Calculated properties

manganese iron oxide MnFeO2 [P-4m2, no. 115], temperature: 300 by r2SCAN+U -> share of the heat-carrying phonons' scattering that is by four-phonon collisions in r2SCAN+U at 300 K 18 %, free path beyond which half of the heat is carried at 300 K by the Boltzmann equation in r2SCAN+U 25.9 nm